DFT results

ordered Hf0.5Zr0.5O2 (#7), N substituting for O next to Y substituting for Zr (NO–YZr), polar orthorhombic, layer-by-layer Hf/Zr ordering on (001), defect charge 0, O site (nearest neighbors: 2 Hf at 2.04–2.13 Å, 1 Zr at 2.17 Å) / r2SCAN (remark: such values missed their lab check) / initial-state O 1s binding-energy shift from the perfect crystal (one atom 2.3 Å from the defect's centre, the lower in value of 2 sorts there): -0.37 eV / initial-state O 1s binding-energy shift from the perfect crystal (one atom 2.3 Å from the defect's centre, the higher in value of 2 sorts there): -0.09 eV / initial-state O 1s binding-energy shift from the perfect crystal (one atom 2.4 Å from the defect's centre): 1.86 eV / initial-state O 1s binding-energy shift from the perfect crystal (one atom 2.5 Å from the defect's centre): -0.44 eV / initial-state O 1s binding-energy shift from the perfect crystal (one atom 2.6 Å from the defect's centre): -0.29 eV / initial-state O 1s binding-energy shift from the perfect crystal (one atom 2.7 Å from the defect's centre): 0.22 eV
a-HfO2 on a-In2O3, Hf atom (bonded to 6 O at 2.00 to 2.20 Å; 3.0 Å from the defect's centre; 0.5 Å into the amorphous HfO2 from the interface) at an O vacancy with added N (charge +5; 0.4 Å into the amorphous In2O3 from the interface) in a stack / PBEsol ΔSCF on HSE06 geometries (remark: atoms' shifts narrowly missed their lab check; one small model of the interface; includes a wider rearrangement of the stack; an unsure alignment; atoms move off their sites; the passivant doesn't stay bonded at the defect; a lower structure may be missing; the frozen core made Hf's shifts 21% too large in test molecules) / core-level Hf 4f binding-energy shift (relative to the same atom without the defect): 0.10 eV / initial-state part of the Hf 4f shift (relative to the same atom without the defect): 0.11 eV / final-state (screening) part of the Hf 4f shift (relative to the same atom without the defect): -0.01 eV
ZnTe (#216), Na_Zn at the Zn core of the 30° Shockley partial dislocation, Burgers vector 1/6⟨112⟩, line along ⟨110⟩, glide plane (111), core structure: glide set, unreconstructed, one defect per 17.3 Å of line / r2SCAN / distance from Na to its nearest atom (at the core, charge -1): 2.93 Å / Löwdin charge of Na (at the core, charge -1): 0.59 e / distance of its best site from the core's centre (charge -1): 0.4 Å / excess Voronoi volume of its best site in the clean core (charge -1): 14.9 %
diffusion of the pair of substitutional S and a vacancy on Ni sites along the (011) twin boundary in MnP-type NiSi / r2SCAN (remark: not checked against measurements; a path might leave an antisite behind) / migration barrier (along [100]): 2.44 eV / migration barrier in the easiest direction minus the bulk's: 0.28 eV / migration barrier in the easiest direction minus the bulk's, plus the segregation energy: -0.47 eV
gas-phase oxidative addition of CH3CH2I to Mo(CH2CHCHCH2)2 to form Mo(CH2CHCHCH2)2(C2H5)I / r2SCAN-D4//ωB97X-D3(BJ) (remark: the same calculation in ωB97M-V missed its lab check on activation energies; backside and radical paths weren't searched) / activation enthalpy at 298 K (from separated reactants, singlet path): 18.2 kJ/mol
adsorbed Mo(CO) on the Mo–Si-terminated t-MoSi2(110) surface (t = tetragonal) / rev-vdW-DF2 (remark: some starts fell apart, so it may be short-lived) / shortest bond from adsorbate Mo to surface Si: 2.31 Å / shortest bond from adsorbate Mo to surface Mo: 2.45 Å / shortest bond from adsorbate C to surface Mo: 1.99 Å / Mo-C bond length within the adsorbate: 2.68 Å / Mo-O bond length within the adsorbate: 2.31 Å / C-O bond length within the adsorbate: 1.22 Å
In-Zn-O in the amorphous phase (In:Zn at. ratio 1:2), H atom (of a hydroxyl; nearest O at 0.993 and 2.55 Å; its O has Zn at 1.96 Å (which has 4 O), Zn at 2.00 Å (5 O), In at 2.20 Å (6 O); H at 1.54 Å) at two interstitial H from a split H2 (charge 0; as one H on metal and a hydroxyl; the metals nearest to either H are Zn at 1.6 Å, Zn at 2.4 Å, Zn at 2.4 Å, Zn at 2.5 Å and In at 2.6 Å) / r2SCAN (remark: such values missed their lab check, which had only other elements; a learned potential made the glass) / quadrupole coupling C_Q of ²H: 0.211 MHz / field-gradient asymmetry η: 0.06
surface-fluorinated monoclinic HfO2(-111) (F coverage: 18.3 atoms/nm²), ligand transfer F* + TiCl4 → Cl* + TiFCl3, which hands Cl to a top Hf atom (originally bonded to 5 F and 3 O; already with 2 Cl in place of as many F; already 2.8 Å from its original site), 1.31 nm² supercell / rev-vdW-DF2//r2SCAN+rVV10 (remark: r2SCAN+rVV10 missed its lab check on barriers; a higher saddle may lie on the way; a ligand has nearly transferred in the adsorbed state; a lower path may exist; the barrier may be largely the molecule's release from another site; the starting surface has a lower form; the surface is metastable, as it has a lower form) / activation barrier (from the adsorbed state): 1.40 eV
In-Ga-O in the amorphous phase (In:Ga at. ratio 2:1), Ga atom (with a share of the trapped electrons; neighbours O at 1.84, 1.86 and 1.94 Å; nearest metal In at 2.58 Å; 1.94 Å from the defect) at an O vacancy holding one H (charge -1; as H on metal; the missing O was bonded to 2 In and 2 Ga; nearest metals In at 1.9 Å, Ga at 1.9 Å, Ga at 2.1 Å, In at 2.6 Å and Ga at 3.5 Å) / r2SCAN ΔSCF (remark: not checked against measurements; a learned potential made the glass; metals trap two of the electrons, and in HSE06 such forms are almost never as stable as charge +1; without the cell's charged background, about 0.2 eV higher per unit of positive charge) / core-level Ga 2p binding-energy shift (relative to its element's mean in the defect-free film): -0.30 eV
wurtzite AlN (P63mc), C on N's site next to Mg on Al's site, charge -1, spin 1/2, about C3v symmetry, nucleus: Al with 3 N at 1.89 to 1.92 Å and 1 C at 1.91 Å, 1.91 Å from the atom with the most spin, mean of 3 alike / PBEsol on HSE06 geometries / quadrupole coupling eQVzz/h of ²⁷Al: -7.10 MHz / net spin on the atom (in its Voronoi cell): 0.011 electrons
4H-SiC (P63mc), Be on Si's site next to Ga on Si's site, 4H polytype, charge 0, spin 1/2, on the hexagonal site of Si and the hexagonal site of Si, about C1 symmetry, nucleus: Si with 4 C at 1.85 to 1.91 Å, 1.85 Å from the atom with the most spin / r2SCAN on HSE06 geometries (remark: not fully relaxed; probably depends on the cell's size) / net spin on the atom (in its Voronoi cell): 0.002 electrons
W_i in amorphous Si2N2O, ground-state site in each structural model, averaged over models / PBEsol on r2SCAN geometries (remark: not checked against measurements; a learned potential made the glass; the guest binds to a flaw of the glass in some cells; this method may prefer other sites) / transition level above valence band (+2/+1): 0.66 eV / transition level above valence band (+1/0): 1.23 eV